First-principles data

amorphous Ga-Zn oxide (Ga:Zn = 2:1), O atom (bonded to 3 Ga; 3.85 Å from the defect) at interstitial H (charge -1; as H on metal; nearest metals Ga at 1.6 Å, Ga at 2.0 Å, Ga at 2.5 Å, Ga at 3.1 Å and Zn at 3.4 Å) by r2SCAN meta-GGA (remark: not checked against measurements; a learned potential made the glass; usually not the lowest form at this charge; without the cell's charged background, about 0.2 eV higher per unit of positive charge; with the core hole its sign may differ) → initial-state chemical shift of the O 1s binding energy from its mean in the defect-free film 0.11 eV, change in the atom's initial-state O 1s binding energy on introducing the defect -0.30 eV
amorphous In-Ga-Zn oxide (In:Ga:Zn = 1:4:1), O atom (bonded to 3 Ga; to 4 Ga without the defect; 3.89 Å from the defect) at interstitial H (charge -1; as H on metal; nearest metals Ga at 1.6 Å, Zn at 2.4 Å, Ga at 2.8 Å, Zn at 2.9 Å and Ga at 3.0 Å) by r2SCAN meta-GGA (remark: not checked against measurements; a learned potential made the glass; usually not the lowest form at this charge; without the cell's charged background, about 0.2 eV higher per unit of positive charge; with the core hole its sign may differ) → initial-state chemical shift of the O 1s binding energy from its mean in the defect-free film -0.24 eV, change in the atom's initial-state O 1s binding energy on introducing the defect -0.29 eV
amorphous In-Ga-Zn oxide (In:Ga:Zn = 2:1:2), O atom (bonded to 2 In and 1 Zn; 2.45 Å from the defect) at an O vacancy with one H 2.2 Å away (charge -1; as H on metal; the missing O was bonded to 3 In and 1 Ga; the metals nearest to the vacant site are Ga at 1.6 Å, In at 2.2 Å, In at 2.5 Å, In at 2.5 Å and Ga at 3.4 Å) by r2SCAN meta-GGA (remark: not checked against measurements; a learned potential made the glass; it may ionize in a larger cell; metals trap two of the electrons, and in HSE06 such forms are almost never as stable as charge +1; without the cell's charged background, about 0.2 eV higher per unit of positive charge; with the core hole its sign may differ) → initial-state chemical shift of the O 1s binding energy from its mean in the defect-free film -0.85 eV, change in the atom's initial-state O 1s binding energy on introducing the defect -0.21 eV
amorphous mixed oxide of indium, gallium and zinc in the atomic proportions 3:1:1, O atom (bonded to 2 In and 1 Ga; 3.39 Å from the defect) at an O vacancy holding two H (charge 0; as two H on metals; the missing O was bonded to 4 In; nearest metals In at 2.1 Å, In at 2.2 Å, In at 2.4 Å, In at 2.6 Å and In at 3.8 Å) by r2SCAN meta-GGA (remark: not checked against measurements; a learned potential made the glass; the structure isn't a minimum in HSE06; with the core hole its sign may differ) → initial-state chemical shift of the O 1s binding energy from its mean in the defect-free film 0.15 eV, change in the atom's initial-state O 1s binding energy on introducing the defect 0.00 eV
amorphous mixed oxide of indium, gallium and zinc in the atomic proportions 1:3:6, O atom (bonded to 2 Ga and 2 Zn; 2.59 Å from the defect) at an O vacancy with one H 4.0 Å away (charge -1; as H on metal; the missing O was bonded to 2 Ga and 2 Zn; the metals nearest to the vacant site are Ga at 1.3 Å, Zn at 1.8 Å, Zn at 2.0 Å, Zn at 3.1 Å and Ga at 3.6 Å) by r2SCAN meta-GGA (remark: not checked against measurements; a learned potential made the glass; metals trap two of the electrons, and in HSE06 such forms are almost never as stable as charge +1; includes a lasting rearrangement of the glass; without the cell's charged background, about 0.2 eV higher per unit of positive charge; with the core hole its sign may differ) → initial-state chemical shift of the O 1s binding energy from its mean in the defect-free film 0.66 eV, change in the atom's initial-state O 1s binding energy on introducing the defect 0.10 eV
amorphous mixed oxide of indium, gallium and zinc in the atomic proportions 4:1:1, O atom (bonded to 2 In and 1 Zn; 3.91 Å from the defect) at interstitial H (charge +1; as a hydroxyl; nearest metals In at 2.5 Å, Zn at 2.5 Å, In at 2.6 Å, In at 2.8 Å and In at 3.0 Å) by r2SCAN meta-GGA (remark: not checked against measurements; a learned potential made the glass; without the cell's charged background, about 0.2 eV higher per unit of positive charge; with the core hole its sign may differ) → initial-state chemical shift of the O 1s binding energy from its mean in the defect-free film -0.16 eV, change in the atom's initial-state O 1s binding energy on introducing the defect 0.17 eV
Ga-Zn-O in the amorphous phase (Ga:Zn at. ratio 5:1), O atom (bonded to 3 Ga; 2.66 Å from the defect) at an O vacancy (charge 0; the missing O was bonded to 3 Ga; nearest metals Ga at 1.3 Å, Ga at 1.4 Å, Ga at 3.0 Å, Ga at 3.2 Å and Ga at 3.5 Å) by r2SCAN meta-GGA (remark: not checked against measurements; a learned potential made the glass; includes a lasting rearrangement of the glass; with the core hole its sign may differ) → initial-state chemical shift of the O 1s binding energy from its mean in the defect-free film 0.95 eV, change in the atom's initial-state O 1s binding energy on introducing the defect -0.29 eV
In-Zn-O in the amorphous phase (In:Zn at. ratio 5:1), O atom (bonded to 4 In; 2.79 Å from the defect) at an O vacancy holding two H (charge 0; as two H on metals; the missing O was bonded to 2 In and 1 Zn; nearest metals Zn at 1.9 Å, In at 2.2 Å, In at 2.4 Å, Zn at 3.2 Å and In at 3.4 Å) by r2SCAN meta-GGA (remark: not checked against measurements; a learned potential made the glass; the structure isn't a minimum in HSE06; with the core hole its sign may differ) → initial-state chemical shift of the O 1s binding energy from its mean in the defect-free film 0.20 eV, change in the atom's initial-state O 1s binding energy on introducing the defect 0.18 eV
In-Zn-O in the amorphous phase (In:Zn at. ratio 1:3), O atom (bonded to 1 In and 3 Zn; 3.63 Å from the defect) at interstitial H (charge +1; as a hydroxyl; nearest metals Zn at 2.4 Å, Zn at 2.5 Å, In at 2.6 Å, In at 2.9 Å and Zn at 2.9 Å) by r2SCAN meta-GGA (remark: not checked against measurements; a learned potential made the glass; includes a lasting rearrangement of the glass; without the cell's charged background, about 0.2 eV higher per unit of positive charge; with the core hole its sign may differ) → initial-state chemical shift of the O 1s binding energy from its mean in the defect-free film 0.16 eV, change in the atom's initial-state O 1s binding energy on introducing the defect 0.20 eV
amorphous In-Ga-Zn oxide (In:Ga:Zn = 2:1:1), O atom (bonded to 1 In, 1 Ga and 1 Zn; to 2 In, 1 Ga and 1 Zn without the defect; 3.07 Å from the defect) at interstitial H (charge +1; as a hydroxyl; nearest metals Zn at 2.5 Å, In at 2.6 Å, Zn at 2.7 Å, Ga at 2.9 Å and Zn at 2.9 Å) by r2SCAN meta-GGA (remark: not checked against measurements; a learned potential made the glass; includes a lasting rearrangement of the glass; without the cell's charged background, about 0.2 eV higher per unit of positive charge; with the core hole its sign may differ) → initial-state chemical shift of the O 1s binding energy from its mean in the defect-free film -0.17 eV, change in the atom's initial-state O 1s binding energy on introducing the defect -0.19 eV
amorphous In-Zn oxide (In:Zn = 2:1), O atom (bonded to 2 In and 1 Zn; to 3 In and 1 Zn without the defect; 3.73 Å from the defect) at interstitial H (charge +1; as a hydroxyl; nearest metals Zn at 2.5 Å, In at 2.6 Å, In at 2.6 Å, Zn at 2.7 Å and In at 2.8 Å) by r2SCAN meta-GGA (remark: not checked against measurements; a learned potential made the glass; without the cell's charged background, about 0.2 eV higher per unit of positive charge; with the core hole its sign may differ) → initial-state chemical shift of the O 1s binding energy from its mean in the defect-free film -0.30 eV, change in the atom's initial-state O 1s binding energy on introducing the defect -0.13 eV
InGaZnO$_{4}$ quenched into the amorphous state at 270 K ps⁻¹, O atom (bonded to 2 In and 1 Ga; 2.72 Å from the defect) at an O vacancy with one H 4.6 Å away (charge +1; as H on metal; the missing O was bonded to 1 In and 3 Zn; the metals nearest to the vacant site are Zn at 1.9 Å, Zn at 2.3 Å, In at 2.6 Å, Zn at 2.9 Å and Ga at 3.2 Å) by r2SCAN meta-GGA (remark: not checked against measurements; a learned potential made the glass; includes a lasting rearrangement of the glass; without the cell's charged background, about 0.2 eV higher per unit of positive charge; with the core hole its sign may differ) → initial-state chemical shift of the O 1s binding energy from its mean in the defect-free film 0.09 eV, change in the atom's initial-state O 1s binding energy on introducing the defect 0.02 eV
In-Ga-O in the amorphous phase (In:Ga at. ratio 1:2), O atom (of a hydroxyl; neighbours Ga at 2.03 Å (which has 5 O), Ga at 2.03 Å (5 O), In at 2.15 Å (6 O); H at 0.971 Å; 0.97 Å from the defect) at an O vacancy holding two H (charge +2; as one H on metal and a hydroxyl; the missing O was bonded to 2 In and 1 Ga; nearest metals Ga at 1.9 Å, In at 2.7 Å, Ga at 3.0 Å, Ga at 3.2 Å and In at 3.4 Å) by r2SCAN meta-GGA (remark: not checked against measurements; a learned potential made the glass; without the cell's charged background, about 0.2 eV higher per unit of positive charge; with the core hole its sign may differ) → initial-state chemical shift of the O 1s binding energy from its mean in the defect-free film 0.96 eV, change in the atom's initial-state O 1s binding energy on introducing the defect 1.52 eV
Ga-Zn-O in the amorphous phase (Ga:Zn at. ratio 1:1), O atom (bonded to 2 Ga and 1 Zn; 3.62 Å from the defect) at an O vacancy holding two H (charge +2; as one H on metal and a hydroxyl; the missing O was bonded to 2 Ga and 1 Zn; nearest metals Zn at 1.7 Å, Ga at 1.8 Å, Ga at 3.0 Å, Ga at 3.1 Å and Ga at 3.6 Å) by r2SCAN meta-GGA (remark: not checked against measurements; a learned potential made the glass; includes a lasting rearrangement of the glass; without the cell's charged background, about 0.2 eV higher per unit of positive charge; with the core hole its sign may differ) → initial-state chemical shift of the O 1s binding energy from its mean in the defect-free film 0.23 eV, change in the atom's initial-state O 1s binding energy on introducing the defect 0.01 eV
amorphous In-Ga-Zn oxide (In:Ga:Zn = 2:1:3), O atom (bonded to 1 In, 1 Ga and 2 Zn; 2.81 Å from the defect) at an O vacancy (charge 0; the missing O was bonded to 2 In and 1 Zn; nearest metals Zn at 1.3 Å, In at 2.1 Å, In at 2.2 Å, Ga at 2.9 Å and Ga at 3.0 Å) by r2SCAN meta-GGA (remark: not checked against measurements; a learned potential made the glass; with the core hole its sign may differ) → initial-state chemical shift of the O 1s binding energy from its mean in the defect-free film 0.83 eV, change in the atom's initial-state O 1s binding energy on introducing the defect -0.01 eV
amorphous mixed oxide of indium, gallium and zinc in the atomic proportions 1:1:4, O atom (bonded to 2 Ga and 1 Zn; 2.69 Å from the defect) at an O vacancy (charge 0; the missing O was bonded to 2 Ga and 2 Zn; nearest metals Ga at 1.5 Å, Ga at 1.6 Å, Zn at 2.5 Å, Zn at 2.8 Å and Zn at 3.3 Å) by r2SCAN meta-GGA (remark: not checked against measurements; a learned potential made the glass; includes a lasting rearrangement of the glass; with the core hole its sign may differ) → initial-state chemical shift of the O 1s binding energy from its mean in the defect-free film 0.16 eV, change in the atom's initial-state O 1s binding energy on introducing the defect -0.26 eV
amorphous Ga-Zn oxide (Ga:Zn = 1:2), O atom (bonded to 1 Ga and 2 Zn; 2.35 Å from the defect) at interstitial H (charge -1; as a hydroxyl; nearest metals Zn at 2.3 Å, Zn at 2.4 Å, Zn at 2.4 Å, Zn at 2.7 Å and Ga at 2.9 Å) by r2SCAN meta-GGA (remark: not checked against measurements; a learned potential made the glass; it may ionize in a larger cell; metals trap two of the electrons, and in HSE06 such forms are almost never as stable as charge +1; includes a lasting rearrangement of the glass; without the cell's charged background, about 0.2 eV higher per unit of positive charge; with the core hole its sign may differ) → initial-state chemical shift of the O 1s binding energy from its mean in the defect-free film -0.18 eV, change in the atom's initial-state O 1s binding energy on introducing the defect 0.23 eV
In-Ga-O in the amorphous phase (In:Ga at. ratio 2:1), O atom (bonded to 1 In and 2 Ga; to 1 In and 3 Ga without the defect; 3.92 Å from the defect) at an O vacancy with one H 2.6 Å away (charge -1; as H on metal; the missing O was bonded to 2 In and 1 Ga; the metals nearest to the vacant site are In at 1.4 Å, In at 1.9 Å, Ga at 2.2 Å, In at 3.4 Å and In at 3.4 Å) by r2SCAN meta-GGA (remark: not checked against measurements; a learned potential made the glass; metals trap two of the electrons, and in HSE06 such forms are almost never as stable as charge +1; without the cell's charged background, about 0.2 eV higher per unit of positive charge; with the core hole its sign may differ) → initial-state chemical shift of the O 1s binding energy from its mean in the defect-free film 0.09 eV, change in the atom's initial-state O 1s binding energy on introducing the defect 0.22 eV
amorphous In-Ga oxide (In:Ga = 1:5), O atom (bonded to 2 In and 2 Ga; 3.27 Å from the defect) at interstitial H (charge +1; as a hydroxyl; nearest metals Ga at 2.3 Å, Ga at 2.5 Å, In at 2.5 Å, Ga at 2.6 Å and Ga at 3.0 Å) by r2SCAN meta-GGA (remark: not checked against measurements; a learned potential made the glass; without the cell's charged background, about 0.2 eV higher per unit of positive charge; with the core hole its sign may differ) → initial-state chemical shift of the O 1s binding energy from its mean in the defect-free film -0.11 eV, change in the atom's initial-state O 1s binding energy on introducing the defect 0.02 eV
amorphous mixed oxide of indium, gallium and zinc in the atomic proportions 3:2:1, O atom (neighbours Ga at 1.78 Å (which has 4 O), In at 2.12 Å (5 O), In at 2.12 Å (6 O); 2.34 Å from the defect) at interstitial H (charge -1; as H on metal; nearest metals Ga at 1.6 Å, In at 2.3 Å, Zn at 2.7 Å, In at 2.8 Å and In at 3.3 Å) by r2SCAN meta-GGA (remark: not checked against measurements; a learned potential made the glass; usually not the lowest form at this charge; without the cell's charged background, about 0.2 eV higher per unit of positive charge; with the core hole its sign may differ) → initial-state chemical shift of the O 1s binding energy from its mean in the defect-free film 0.07 eV, change in the atom's initial-state O 1s binding energy on introducing the defect -0.29 eV
In-Zn-O in the amorphous phase (In:Zn at. ratio 1:2), O atom (neighbours Zn at 1.95 Å (which has 5 O), Zn at 1.95 Å (4 O), Zn at 2.01 Å (5 O), In at 2.11 Å (5 O); 3.52 Å from the defect) at an O vacancy holding one H (charge +1; as H on metal; the missing O was bonded to 1 In and 3 Zn; nearest metals Zn at 1.7 Å, Zn at 2.0 Å, Zn at 2.3 Å, In at 2.8 Å and In at 3.1 Å) by r2SCAN meta-GGA (remark: not checked against measurements; a learned potential made the glass; includes a lasting rearrangement of the glass; without the cell's charged background, about 0.2 eV higher per unit of positive charge; with the core hole its sign may differ) → initial-state chemical shift of the O 1s binding energy from its mean in the defect-free film 0.17 eV, change in the atom's initial-state O 1s binding energy on introducing the defect -0.28 eV
amorphous In-Ga-Zn oxide (In:Ga:Zn = 5:1:3), O atom (bonded to 1 In and 3 Zn; 3.11 Å from the defect) at an O vacancy (charge +2; the missing O was bonded to 2 In and 2 Zn; nearest metals In at 2.1 Å, Zn at 2.2 Å, In at 2.6 Å, Zn at 2.8 Å and In at 3.4 Å) by r2SCAN meta-GGA (remark: not checked against measurements; a learned potential made the glass; without the cell's charged background, about 0.2 eV higher per unit of positive charge; with the core hole its sign may differ) → initial-state chemical shift of the O 1s binding energy from its mean in the defect-free film 0.43 eV, change in the atom's initial-state O 1s binding energy on introducing the defect 0.59 eV
amorphous In2O3, O atom (bonded to 4 In; 3.68 Å from the defect) at an O vacancy (charge +2; the missing O was bonded to 3 In; nearest metals In at 2.1 Å, In at 2.2 Å, In at 2.4 Å, In at 2.8 Å and In at 3.3 Å) by r2SCAN meta-GGA (remark: not checked against measurements; a learned potential made the glass; without the cell's charged background, about 0.2 eV higher per unit of positive charge; with the core hole its sign may differ) → initial-state chemical shift of the O 1s binding energy from its mean in the defect-free film 0.30 eV, change in the atom's initial-state O 1s binding energy on introducing the defect 0.39 eV
amorphous In-Ga oxide (In:Ga = 3:1), O atom (bonded to 4 In; 3.11 Å from the defect) at interstitial H (charge -1; as H on metal; nearest metals In at 1.8 Å, In at 2.1 Å, In at 2.3 Å, In at 2.8 Å and In at 3.5 Å) by r2SCAN meta-GGA (remark: not checked against measurements; a learned potential made the glass; usually not the lowest form at this charge; without the cell's charged background, about 0.2 eV higher per unit of positive charge; with the core hole its sign may differ) → initial-state chemical shift of the O 1s binding energy from its mean in the defect-free film 0.18 eV, change in the atom's initial-state O 1s binding energy on introducing the defect -0.10 eV